DFT results

- Ge5Te6 (space group C2/m): r2SCAN+rVV10 near-Fermi-level density of states (DOS, window half-width ≈ 0.4 eV) 0.441 states/eV per atom
- TiClI2 (space group Ama2), v_Ti⁰, 32-atom cell: r2SCAN (remark: doubtful: the average over energy may be far from the value at the Fermi level itself, and can even change the other way) near-Fermi-level density of states (DOS, window half-width ≈ 0.4 eV) 0.341 states/eV per atom, DOS spin polarization near E_F 59.17 %
- TiMg7H16 (space group Fm-3m), v_Mg⁰ (site 1 of 2), 24-atom cell: PBEsol near-Fermi-level density of states (DOS, window half-width ≈ 0.4 eV) 0.201 states/eV per atom, total magnetic moment per cell 0.922 μ_B, maximum spin magnetic moment on a single atom 0.388 μ_B
- SrPt2GaAl (space group I-4m2): HISS near-Fermi-level density of states (DOS, window half-width ≈ 0.4 eV) 0.362 states/eV per atom
- Sn3TaS8 (space group P2/m), Cl_S (site 1 of 4), 1 in 16: HSE12s near-Fermi-level density of states (DOS, window half-width ≈ 0.4 eV) 0.256 states/eV per atom
- Al16WPd7 (space group P4/mmm), far pair: revTPSS near-Fermi-level density of states (DOS, window half-width ≈ 0.4 eV) 0.406 states/eV per atom
- RhSrGe3 (space group I4mm), v_Sr⁰, 25-atom cell: BEEF-vdW near-Fermi-level density of states (DOS, window half-width ≈ 0.4 eV) 0.472 states/eV per atom
- RuZr5Sb3 (space group P63/mcm): r2SCAN near-Fermi-level density of states (DOS, window half-width ≈ 0.4 eV) 0.735 states/eV per atom
- Hf5Sb3 (space group Fmmm): r2SCAN+SOC near-Fermi-level density of states (DOS, window half-width ≈ 0.4 eV) 0.432 states/eV per atom
- Al5Ru6Mo (space group Immm), Ag_Ru (next to 7 Al and 1 Mo), 1 in 12: r2SCAN near-Fermi-level density of states (DOS, window half-width ≈ 0.4 eV) 0.322 states/eV per atom
- B2 W0.5Mo0.5 (space group Pm-3m), Nb_W, 25% Nb: AM05 near-Fermi-level density of states (DOS, window half-width ≈ 0.4 eV) 0.505 states/eV per atom
- CsCl-type RuV, Ni_V, 1 in 16: optB86b-vdW near-Fermi-level density of states (DOS, window half-width ≈ 0.4 eV) 1.306 states/eV per atom
- Ca2Pd3AuGa4 (space group P-4m2), neutral Pd vacancy (4-fold site), 30-atom cell: MS-B86bl near-Fermi-level density of states (DOS, window half-width ≈ 0.4 eV) 0.473 states/eV per atom
- copper aluminate spinel, Fe_Cu, 1 in 4: HISS near-Fermi-level density of states (DOS, window half-width ≈ 0.4 eV) 0.008 states/eV per atom, total magnetic moment per cell 7 μ_B, maximum spin magnetic moment on a single atom 4.062 μ_B
- rock-salt titanium carbide (space group Fm-3m), F_C, 1 in 27: PBEsol near-Fermi-level density of states (DOS, window half-width ≈ 0.4 eV) 0.200 states/eV per atom
- Ga2Co4MnV (space group R-3m), Co_V⁰, 32-atom cell: r2SCAN (remark: doubtful) near-Fermi-level density of states (DOS, window half-width ≈ 0.4 eV) 0.484 states/eV per atom, DOS spin polarization near E_F 24.43 %, total magnetic moment per cell 28.28 μ_B, maximum spin magnetic moment on a single atom 3.302 μ_B
- NiLaO3 (space group R-3c), Na_La, 1 in 8: PBEsol (remark: doubtful) near-Fermi-level density of states (DOS, window half-width ≈ 0.4 eV) 0.495 states/eV per atom, total magnetic moment per cell 1.473 μ_B, maximum spin magnetic moment on a single atom 0.143 μ_B
- Zn5NiSc6 (space group Cmmm), Zn_Sc⁰ (next to 1 Ni, 6 Sc and 7 Zn), 36-atom cell: r2SCAN+rVV10 near-Fermi-level density of states (DOS, window half-width ≈ 0.4 eV) 0.651 states/eV per atom
- IrRh6Co7 (space group P3m1), Cu substituting for Co (site 7 of 7), 14.3% Cu: optB86b-vdW near-Fermi-level density of states (DOS, window half-width ≈ 0.4 eV) 1.311 states/eV per atom, DOS spin polarization near E_F -9.77 %, total magnetic moment per cell 11.53 μ_B, maximum spin magnetic moment on a single atom 1.758 μ_B
- Pd5HgAs (space group P4/mmm): r2SCAN near-Fermi-level density of states (DOS, window half-width ≈ 0.4 eV) 0.396 states/eV per atom
- GaAg2SrGe (space group I4mm), v_Ag⁰, 25-atom cell: r2SCAN near-Fermi-level density of states (DOS, window half-width ≈ 0.4 eV) 0.411 states/eV per atom
- BiSn4La3 (space group I4/mcm), Sn_Bi⁰, 32-atom cell: r2SCAN+rVV10 near-Fermi-level density of states (DOS, window half-width ≈ 0.4 eV) 0.518 states/eV per atom
- ScBa3O (space group Pm-3m): N12 near-Fermi-level density of states (DOS, window half-width ≈ 0.4 eV) 1.599 states/eV per atom
- Zr2TiCr2N5 (space group R3m), v_Zr⁰ (site 1 of 2), 40-atom cell: r2SCAN (remark: not the ground state) near-Fermi-level density of states (DOS, window half-width ≈ 0.4 eV) 0.223 states/eV per atom, DOS spin polarization near E_F -18.69 %, total magnetic moment per cell 20.69 μ_B, maximum spin magnetic moment on a single atom 2.477 μ_B